α-cristobalite SiO2(101) with a single-silanol surface concentration of 4.9 × 10¹⁴ cm⁻², reaction O-SiMe(NMe2)2* + H2O → O-SiMe(NMe2)(OH)* + HNMe2 (co-reactant's ligand exchange; following O-H* + SiMe(NMe2)3 → O-SiMe(NMe2)2* + HNMe2; the grafted Si is bonded to one O of the surface), simulation box cross-sectional area: 1.63 nm2 / HSE06-D3(BJ)//r²SCAN+rVV10 with a ωB97M-V cluster correction (remark: not checked against measurements) / energy change on reactant adsorption (adsorbed minus separated) -0.72 eV / final-state energy with the by-product desorbed, referenced to the isolated reactants -0.19 eV
Cl/Ge(111), reaction GeH4(g) + Cl* → GeH3* + HCl(g) (exchange with a surface group; the two bonds swap partners) at a surface Ge atom, slab model with a 1.25 nm² lateral cell / r²SCAN+rVV10 (remark: not checked against measurements) / energy of adsorption before reaction, with negative values for bound states -0.14 eV / energy change on going from the separated reactants to the separated products 0.01 eV
bare α-Al2O3(0001), reaction Si2Cl6 → SiCl3* + SiCl3* (dissociative adsorption; SiCl3 = trichlorosilyl), 1.37 nm² cell / ωB97M-V//r²SCAN+rVV10 (remark: not checked against measurements) / energy of adsorption before reaction, with negative values for bound states -1.07 eV / energy change on going from the separated reactants to the product -2.49 eV
Cl-terminated Si(100)-(2×1), one Cl per dimer atom, etch step (*Ge)(*Si)(*SiCl)SiCl + Cl(g) → (*Si)(*SiCl)SiCl2 + *Ge• (Cl• breaking the Si-Ge back bond, from the Si side; Ge in place of one of the site's Si neighbours), periodic surface cell, 1.18 nm² in area / r²SCAN+rVV10 (remark: not checked against measurements; without the halogen atom's spin-orbit coupling) / energy of adsorption before the reaction step (negative if bound) -0.28 eV
hydroxylated bixbyite In2O3(111) with 3.4 bridging OH/nm², reaction O-H* + InEt2(hmds) → O-InEt2* + SiMe3(NHSiMe3) (first ligand exchange; hmds = bis(trimethylsilyl)amido), slab model with a 1.78 nm² lateral cell / HSE06-D3(BJ)//r²SCAN+rVV10 (remark: not checked against measurements) / energy of adsorption before reaction, with negative values for bound states -2.24 eV / energy change on going from the separated reactants to the separated products -0.14 eV / reaction energy at the most stable site found, from separated reactants to separated products -1.51 eV / reaction energy from separated reactants to adsorbed products, before desorption -2.09 eV / desorption energy of the volatile product 1.95 eV
α-AlF3(01-12) with one extra AlF3 formula unit, ligand transfer F* + SiI(CH3)3 → I* + SiF(CH3)3, which hands I to the added Al atom (originally bonded to 5 F), periodic surface cell, 1.92 nm² in area / HSE06-D3(BJ)//r²SCAN+rVV10 (remark: not checked against measurements) / energy of adsorption before the reaction step (negative if bound) -1.05 eV / reaction energy from the separated reactants to the adsorbed products, before desorption -0.66 eV / ΔEr between separated reactants and separated products, surface in its lowest-lying structure found -0.04 eV
(100) face of β-ZrF4, ligand transfer F* + Ga(CH3)3 → CH3* + GaF(CH3)2, which hands CH3 to a top Zr atom (originally bonded to 6 F), periodic surface cell, 1.54 nm² in area / rev-vdW-DF2//r²SCAN+rVV10 (remark: not checked against measurements) / energy of adsorption before the reaction step (negative if bound) -0.65 eV / energy change of reaction, separated reactants to products after desorption 1.03 eV / reaction energy from the separated reactants to the adsorbed products, before desorption -0.65 eV / energy to desorb the gaseous product 1.69 eV
(10-10) surface of LaCl3, ligand transfer Cl* + Sn(acac)2 → acac* + SnCl(acac), which hands acac to a top La atom (originally bonded to 8 Cl), periodic surface cell, 1.96 nm² in area / RPBE//r²SCAN+rVV10 (remark: not checked against measurements) / energy of adsorption before the reaction step (negative if bound) 0.33 eV / energy change of reaction, separated reactants to products after desorption -0.41 eV / reaction energy from the separated reactants to the adsorbed products, before desorption -0.39 eV / energy to desorb the gaseous product -0.02 eV
hydroxylated beta-Ga2O3 (010) surface with 5.8 terminal and 5.8 bridging OH groups per square nanometre, reaction O-SnMe(NMe2)2* + H2O → O-SnMe(NMe2)(OH)* + HNMe2 (co-reactant's ligand exchange; following O-H* + SnMe(NMe2)3 → O-SnMe(NMe2)2* + HNMe2; the grafted Sn is bonded to one O and one OH of the surface), slab model with a 1.37 nm² lateral cell / r²SCAN+rVV10 (remark: not checked against measurements) / energy of adsorption before reaction, with negative values for bound states -0.88 eV / energy change on going from the separated reactants to the separated products -0.87 eV / reaction energy at the most stable site found, from separated reactants to separated products -0.99 eV / reaction energy from separated reactants to adsorbed products, before desorption -0.71 eV
(01-12) surface of InF3, ligand transfer F* + BCl3 → Cl* + BFCl2, which hands Cl to a top In atom (originally bonded to 6 F; already with 2 Cl in place of as many F), periodic surface cell, 1.17 nm² in area / HSE06-D3(BJ)//r²SCAN+rVV10 (remark: not checked against measurements) / energy of adsorption before the reaction step (negative if bound) -1.56 eV
clean AlAs(110), reaction AsH2C(CH3)3(g) → AsH2* + C(CH3)3* (dissociative adsorption; AsH2 goes to the As atom and C(CH3)3 to the Al atom) at two bonded surface atoms (bare Al and bare As), 1.36 nm² cell / r²SCAN+rVV10 (remark: not checked against measurements) / energy of adsorption before reaction, with negative values for bound states -1.17 eV / energy change on going from the separated reactants to the product -0.88 eV
H-covered GaN(0001) surface, reaction N2H4(g) + H* → N2H3* + H2(g) (exchange with a surface group; the molecule's H atom bonds to the surface group's H atom, and the rest of the molecule stays on the surface) at a surface Ga atom, three-quarters of the surface atoms H-terminated, A = 1.05 nm² per cell / ωB97M-V//r²SCAN+rVV10 (remark: not checked against measurements) / energy of adsorption before reaction, with negative values for bound states -1.91 eV / energy change on going from the separated reactants to the separated products -1.30 eV / reaction energy from separated reactants to adsorbed products, before desorption -1.54 eV / desorption energy of the volatile product 0.24 eV
dimerized Si0.5Ge0.5(100) with OH at the Si end and H at the Ge end of each dimer, on alternating sides of the row, etch step (*GeH)(*Si)2Si(OH) + HCl(g) → (*GeH)(*Si)2SiCl + H2O(g) (HCl replacing OH), reacting Si initially bonded to O (1.66 Å), Si (2.35 Å), Si (2.36 Å) and Ge (2.47 Å), breaking the 1.66 Å bond, cell area 1.22 nm² / HSE06-D3(BJ)//r²SCAN+rVV10 with a CCSD(T) cluster correction (remark: not checked against measurements; one random arrangement of the alloy) / energy change on adsorption of the intact reactant (negative if bound) -0.40 eV / ΣE(isolated products) − ΣE(isolated reactants) -0.25 eV / reaction energy from separated reactants to adsorbed products -0.60 eV / E_des of the gaseous product 0.36 eV
β-Si3N4(10-10) with surface group densities of 4.5 nm⁻² for NH2 and 4.5 nm⁻² for NH, etch step (*N)2Si(OH)2 + H2O(g) → (*N)Si(OH)3 + *NH (H2O breaking the Si-N back bond, with a neighbouring group of the surface as the proton's relay; once the site has reacted with 1 H2O), simulation box with 1.32 nm² in-plane area / HSE06-D3(BJ)//r²SCAN+rVV10 (remark: not checked against measurements) / energy change on adsorption of the intact reactant (negative if bound) -0.62 eV / E_rxn (product minus isolated reactants) -0.23 eV / ΔEr for the best of the sites examined (separated reactants to product) -0.45 eV
(2×1)-reconstructed diamond(100) surface, each dimer carbon bonded to a single H, etch step (*C)2(*CH)CH + HF(g) → (*C)2CHF + *CH2 (HF breaking the C-C dimer bond), simulation box with 1.01 nm² in-plane area / rev-vdW-DF2//r²SCAN+rVV10 (remark: not checked against measurements) / energy change on adsorption of the intact reactant (negative if bound) -0.13 eV / E_rxn (product minus isolated reactants) 1.52 eV
(111)A-oriented InP with a clean 2×2 surface, reaction H2S(g) → SH* + H* (dissociative adsorption; SH goes to the In atom and H to the P atom) at two bonded surface atoms (bare In and bare P), slab model with a 1.80 nm² lateral cell / RPBE//r²SCAN+rVV10 (remark: not checked against measurements) / energy of adsorption before reaction, with negative values for bound states -0.05 eV / energy change on going from the separated reactants to the product -0.60 eV